Computed values

[r²SCAN+U] Ra2HoCu2CoO7 (Pmmm): energy of formation = -2.13 eV/atom